DFT results

According to vdW-DF2, In substituting for Zn in Ba3Zn2P4 [C2/m] (1 in 8) (remark: doubtful) has a net spin moment of the cell of 0.162 μB and a largest spin moment on one atom of 0.005 μB.
According to GGA-PBEsol, trigonal Co3 Fe1 Ni8 [P-31m] has a density of states within about 0.4 eV of the Fermi level of 1.122 states/eV per atom, a spin polarisation near the Fermi level of -62.35 % and a largest spin moment on one atom of 2.732 μB.